Simulation summary

With PBE, we obtain for MgZn3O4 [Pm] a shortest O nearest-neighbour distance of 1.980 angstrom and a maximum distance from O to its first-shell neighbors of 2.018 angstrom.